First-principles data

Calculations on GeTe2 (space group I4/mmm) with rVV10 (remark: doubtful) yield a DOS within ~0.2 eV of EF of 0.443 states/eV per atom. Calculations on Rb₄Li₂BiSb (space group Amm2) (-3% [001] uniaxial strain) with rev-vdW-DF2 yield a theoretical smallest valence-to-conduction band gap at the same k-point of 0.613 eV. Calculations on CaLaNi (space group I4mm) with MACE-MPA-0 (machine-learned potential) yield a Voigt–Reuss–Hill shear modulus of 13.50 GPa, a Young's modulus E in the Hill approximation of 35.16 GPa, an elastic constant C11 of 66.22 GPa, an elastic constant C12 of 11.68 GPa, an elastic constant C13 of 14.89 GPa and an elastic constant C33 of 52.45 GPa. Calculations on Li2ZnBr2Cl2 (space group Cmm2) with SG4 yield a directional harmonic mean hole mass ⟨1/mh*⟩⁻¹ of 1.219 mₑ, a Voigt–Reuss–Hill shear modulus of 6.39 GPa, a Young's modulus E in the Hill approximation of 16.67 GPa, a Γ-point frequency of the computational cell's topmost phonon branch of 362.0 cm^-1, an alloy formation enthalpy from the P4̄2m parent compounds Li₂ZnBr₄ and Li₂ZnCl₄ of 0.201 meV/atom and a ν_VRH of 0.304. With HSE06, we obtain for Ag₂SnS₂Te (space group Imm2) (remark: doubtful: it includes the strain energy of another functional's geometry) an E_f of -0.29 eV/atom. Calculations on YTi₃ (space group Cmcm) with PBEsol yield a mean atomic volume of 19.6 Å3/atom. Calculations on LaGaSe₂ (space group P2₁) (at 4 gigapascals) with PBEsol (remark: without LO-TO splitting) yield a highest-frequency Γ mode without LO–TO splitting of 233 cm^-1. Calculations on CuHg₂AlSe₄ (space group I4̄) with B1WC yield a theoretical energy gap of 0.72 eV. Calculations on RbBrF6 (space group R-3m) with r²SCAN yield a mean atomic volume of 16.5 Å3/atom. Calculations on LaLu₃Te₄F₄ (space group Imm2) with r²SCAN yield a conduction-band effective mass of 0.30 mₑ. Calculations on ordered Cd₀.₂₅Zn₀.₇₅S (space group P4̄m2) with PBEsol yield a mean atomic volume of 20.5 Å3/atom. With PBEsol+D3, we obtain for Ca2HgCuP2 (space group P-6m2) an E_f of -0.63 eV/atom. With HSE06, we obtain for RbCrS₂ (space group R3m) (biaxially strained by +1% in the (101̄0) plane) a net spin moment of 0.75 μ_B/atom. With PBEsol, we obtain for Cs2SrF4 (space group I4/mmm) (-0.5% biaxial strain in the (001) plane) (remark: without LO-TO splitting) a highest-frequency Γ mode without LO–TO splitting of 372 cm^-1. With PBEsol, we obtain for Ba₂BN₂Br (space group R3̄m) a theoretical energy gap of 2.25 eV. Calculations on ordered SrSe₀.₆S₀.₂Te₀.₂ (space group Cm) with r²SCAN yield a static dielectric constant ε0 of 11.3. Calculations on Y₆In₃PN₂ (space group C2/m) (lattice fixed to that of Sc₆In₃PN₂) with rev-vdW-DF2 yield a DOS within ~0.4 eV of EF of 0.439 states/eV per atom. With HSE06, we obtain for ordered Zn₀.₂Cd₀.₈S₀.₄Se₀.₆ (space group Imm2) a theoretical energy gap of 1.76 eV. With HSE06+D3(BJ), we obtain for ZnAsS₃ (space group C2/m) (remark: without LO-TO splitting) a highest-frequency Γ mode without LO–TO splitting of 451 cm^-1. Calculations on FeSi (space group Pm3̄m) (biaxially strained by -2% in the (110) plane) with r²SCAN yield a mean atomic volume of 9.9 Å3/atom. Calculations on Ca₃GaO (space group Pm3̄m) (biaxially strained by -1.6% in the (001) plane) with LDA yield a frequency of the lowest Γ-point optical mode (negative values denote imaginary frequencies) of 116.8 cm^-1. Calculations on TlGaSSe (space group C2/m) (uniaxial ε_[100] = +3%, ε⊥ = 0) with DD-r2SCANH yield a theoretical energy gap of 1.12 eV. With HSE06, we obtain for NiCuAl₂ (space group Fm3̄m) an incompressibility of 148 GPa. With PBEsol, we obtain for Rb₂PdHg₂Cl₈ (space group C2/m) (+0.75% [010]/[001] shear strain) a static dielectric constant ε0 of 9.3. With HLE17, we obtain for RbAgSc₂S₄ (space group P6̄m2) (remark: doubtful) a directional harmonic mean hole mass ⟨1/mh*⟩⁻¹ of 0.723 mₑ. With r²SCAN, we obtain for FrTl₂NbS₄ (space group I4̄2m) (+0.8% [110] uniaxial strain) a frequency of the lowest Γ-point optical mode (negative values denote imaginary frequencies) of 25.47 cm^-1, an average electronic part of the relative permittivity of 5.035 and a directionally averaged long-wavelength refractive index of 2.244. With PBEsol, we obtain for ZnSiO3 (space group R-3c) a directional harmonic mean hole mass ⟨1/mh*⟩⁻¹ of 1.665 mₑ, a Voigt–Reuss–Hill shear modulus of 41.51 GPa, a Young's modulus E in the Hill approximation of 112.2 GPa, an elastic constant C11 of 250.6 GPa and an elastic constant C12 of 133.5 GPa. With PBEsol, we obtain for Y₂CoGe (space group Amm2) (remark: without LO-TO splitting) a highest-frequency Γ mode without LO–TO splitting of 228 cm^-1. Calculations on TlMgInCl₆ (space group P312) with optB88-vdW yield a mean atomic volume of 28.4 Å3/atom. Calculations on clinocervantite (SbO₂) with PBEsol yield a frequency of the lowest Γ-point optical mode (negative values denote imaginary frequencies) of 82.42 cm^-1, a lattice thermal conductivity at 300 K, averaged over x, y and z of 8.501 W/(m·K) and a Tr(κL)/3 at 300 K with zero isotopic mass variance of 8.526 W/(m·K). With r²SCAN, we obtain for ordered CaHg₀.₅Zn₀.₅Se₂ (space group R3m) (remark: without LO-TO splitting) a highest-frequency Γ mode without LO–TO splitting of 264 cm^-1. Calculations on BeCdGe₂As₄ (space group I4̄) (uniaxial ε_[001] = +2%, ε⊥ = 0) with HSE06 yield a frequency of the lowest Γ-point optical mode (negative values denote imaginary frequencies) of 74.48 cm^-1.